First-principles data

At the r2SCAN level, Mn3GaGe4 (P-4n2) shows a ΔH<sub>f</sub> of 0.02 eV/atom.